First-principles data

* m-lanthanum orthoniobate, Pd_Nb, 1 in 4: DFT (r2SCAN) lattice parameter a 7.191 Å, b 11.40 Å, lattice parameter c 5.134 Å, mean dopant-site bond length (CN = 4) 1.940 Å, relative variation of the volume per atom -1.787 %
* Mg4ScSe5 (space group I4/mmm), Cd substituting for Mg (site 2 of 2), 1 in 20: DFT (r2SCAN) lattice parameter a 3.869 Å, lattice parameter c 27.73 Å, mean dopant-site bond length (CN = 6) 2.842 Å, relative variation of the volume per atom 0.942 %
* ZrS2, N substituting for S in a sheet, 1 in 24: DFT (r2SCAN) lattice parameter a 3.667 Å, distance between the outermost atomic planes 2.967 Å, mean dopant-site bond length (CN = 3) 2.055 Å, ΔA_atom/A_atom -1.399 %
* Sr3Pt4Zn4 (space group C2/m, #12), In_Zn (4-fold site), 1 in 12: DFT (r2SCAN) lattice parameter a 6.093 Å, b 26.19 Å, lattice parameter c 4.311 Å, mean dopant-site bond length (CN = 4) 2.669 Å, relative variation of the volume per atom 1.200 %
* Y2OS2 (space group P21/c, #14), As_S (5-fold site), 1 in 16: DFT (r2SCAN) lattice parameter a 8.358 Å, b 6.930 Å, lattice parameter c 6.819 Å, mean dopant-site bond length (CN = 5) 2.896 Å, relative variation of the volume per atom 0.915 %
* Ti3Cu4Al2 (space group P-3m1, #164), Cd_Al, 1 in 8: DFT (r2SCAN) lattice parameter a 4.274 Å, lattice parameter c 7.987 Å, mean dopant-site bond length (CN = 14) 2.844 Å, relative variation of the volume per atom 0.934 %
* InBi (space group P4/nmm): DFT-PBEsol lattice parameter a 4.884 Å, lattice parameter c 4.911 Å, mass density 9.179 g/cc, mean distance to the closest neighbouring atom 3.113 Å, smallest interatomic separation 3.113 Å; vs expt.: a = 5 Å (tetragonal PbO (B10) type, X-ray diffraction)
* caesium hydride (space group P-6m2, #187), Rb_Cs, 1 in 18: DFT (r2SCAN) lattice parameter a 4.300 Å, lattice parameter c 3.923 Å, mean dopant-site bond length (CN = 6) 3.083 Å, relative variation of the volume per atom -0.946 %
* RhNi3Si2 (space group Pmc21, #26): DFT (r2SCAN) lattice parameter a 3.594 Å, b 6.894 Å, lattice parameter c 5.556 Å, mass density 8.086 g/cc, mean distance to the closest neighbouring atom 2.280 Å, smallest interatomic separation 2.188 Å
* namansilite (NaMnSi2O6), Ni_Mn, 1 in 4: hybrid DFT (HSE06) lattice parameter a 9.623 Å, b 8.759 Å, lattice parameter c 5.297 Å, mean dopant-site bond length (CN = 6) 2.085 Å, relative variation of the volume per atom -0.357 %
* TaV3Te8 (space group P-6m2, #187), Sb_Te (site 4 of 4), 1 in 24: r2SCAN+D3(BJ) lattice parameter a 3.659 Å, lattice parameter c 27.01 Å, mean dopant-site bond length (CN = 3) 2.788 Å, relative variation of the volume per atom 0.452 %
* Ca3As2P (space group P-62m): DFT (r2SCAN) lattice parameter a 7.772 Å, lattice parameter c 5.865 Å
* bowieite (dirhodium trisulfide), P_S (site 1 of 2), 1 in 24: DFT (r2SCAN) lattice parameter a 8.520 Å, b 6.028 Å, lattice parameter c 6.136 Å, mean dopant-site bond length (CN = 4) 2.324 Å, relative variation of the volume per atom 0.020 %
* InAlTe3 (space group Cc, #9): hybrid DFT (HSE06) lattice parameter a 7.468 Å, b 13.20 Å, lattice parameter c 7.381 Å, mass density 4.987 g/cc, mean distance to the closest neighbouring atom 2.633 Å, lattice parameter β (conventional cell) 106.2 °
* NaLi2CrO4 (space group I-42m, #121), Ca_Na, 1 in 4: DFT (r2SCAN) lattice parameter a 5.069 Å, lattice parameter c 6.839 Å, mean dopant-site bond length (CN = 4) 2.326 Å, relative variation of the volume per atom -1.965 %
* Sc2GaAl2N5 (space group R3m, #160), Ge_Al (site 2 of 2), 1 in 8: DFT (r2SCAN) lattice parameter a 3.024 Å, lattice parameter c 36.92 Å, mean dopant-site bond length (CN = 6) 2.066 Å, relative variation of the volume per atom 0.147 %
* SrLa2AlO (space group P2/m, #10), Cl_O, 1 in 6: DFT (r2SCAN) lattice parameter a 5.130 Å, b 5.146 Å, lattice parameter c 5.133 Å, mean dopant-site bond length (CN = 6) 2.750 Å, relative variation of the volume per atom 3.962 %
* RbVN2 (space group I-42d, #122): DFT-PBEsol lattice parameter a 5.738 Å, lattice parameter c 8.172 Å, mass density 4.059 g/cc, mean distance to the closest neighbouring atom 2.118 Å, average distance from Rb to its 20 nearest neighbors 3.437 Å
* nickelous oxide (space group R-3m, #166), Mn_Ni, 1 in 14: DFT-PBEsol lattice parameter a 2.928 Å, lattice parameter c 7.134 Å, mean dopant-site bond length (CN = 6) 2.093 Å, relative variation of the volume per atom 1.030 %
* KIBr2 (space group R-3m, #166): hybrid DFT (HSE06) lattice parameter a 5.317 Å, lattice parameter c 24.56 Å, mass density 2.700 g/cc, mean distance to the closest neighbouring atom 2.871 Å, smallest interatomic separation 2.705 Å
* Zr5Rh2Pt (space group Fmmm, #69), Au_Rh, 1 in 8: DFT (r2SCAN) lattice parameter a 9.269 Å, b 9.961 Å, lattice parameter c 13.80 Å, mean dopant-site bond length (CN = 9) 2.868 Å, relative variation of the volume per atom 0.777 %
* chalcostibite copper antimony disulphide (space group Pnma, #62), Pd_Sb, 1 in 8: DFT (r2SCAN) lattice parameter a 6.097 Å, b 3.744 Å, lattice parameter c 14.28 Å, mean dopant-site bond length (CN = 3) 2.433 Å, relative variation of the volume per atom -2.979 %
* Cs4AuHCl2 (space group P2/m, #10): DFT (r2SCAN) lattice parameter a 8.553 Å, b 4.919 Å, lattice parameter c 8.562 Å
* Sc2NiIn (space group P4/mmm): DFT (r2SCAN) lattice parameter a 3.213 Å, lattice parameter c 7.349 Å
* Zn2SnSi2O8 (space group C2/m): DFT (r2SCAN) lattice parameter a 12.64 Å, b 2.999 Å, lattice parameter c 9.729 Å
* B20 NiSi (space group P213), Cu substituting for Ni, 1 in 16: DFT (r2SCAN) lattice parameter a 4.480 Å, mean dopant-site bond length (CN = 7) 2.450 Å, relative variation of the volume per atom 0.975 %
* Be2SnSiP4 (space group I-4, #82), Ga_Si, 1 in 5: DFT (r2SCAN) lattice parameter a 5.268 Å, lattice parameter c 10.56 Å, mean dopant-site bond length (CN = 4) 2.357 Å, relative variation of the volume per atom 0.436 %
* Ga4AlAs5 (space group I-4), Sn substituting for Al, 1 in 4: DFT (r2SCAN) lattice parameter a 9.028 Å, lattice parameter c 5.712 Å, mean dopant-site bond length (CN = 4) 2.625 Å, relative variation of the volume per atom 2.279 %
* In2Ga4P5As (space group P3m1, #156), Pb_Ga (site 2 of 4), 6.25% Pb: DFT (r2SCAN) lattice parameter a 4.017 Å, lattice parameter c 19.69 Å, mean dopant-site bond length (CN = 4) 2.681 Å, relative variation of the volume per atom 2.071 %
* LiTlZnSe2 (space group P3m1, #156), Sb_Se (next to 1 Li and 3 Zn), 1 in 12: r2SCAN+rVV10 lattice parameter a 4.180 Å, lattice parameter c 7.786 Å, mean dopant-site bond length (CN = 4) 2.686 Å, relative variation of the volume per atom 0.476 %
* Ru2IrCuAl4 (space group P4/mmm, #123), Cd_Al, 1 in 16: DFT (r2SCAN) lattice parameter a 4.266 Å, lattice parameter c 5.911 Å, mean dopant-site bond length (CN = 14) 2.817 Å, relative variation of the volume per atom 1.514 %
* Mo5Ru8Co (space group Cm, #8), Ti_Mo (next to 8 Mo and 4 Ru), 1 in 15: DFT (r2SCAN) lattice parameter a 22.70 Å, b 2.722 Å, lattice parameter c 6.383 Å, mean dopant-site bond length (CN = 12) 2.781 Å, relative variation of the volume per atom 0.087 %